Calculated properties

Compound	Case	Method	Remark	Electronic free energy relative to AcBbA BcCaB stacking with 3×10¹³ electrons per cm² [meV per unit cell]
a bilayer of α-In2Se3 (fourfold side down) on α-In2Se3 (fourfold side up) midway between AcBbA BcCaB and AcBbA CaAbC stacking	sites lettered from the bottom, anions in capitals, doped by two symmetric gates, carriers at 300 K, atoms held fixed	r2SCAN+rVV10	not checked against measurements	19.72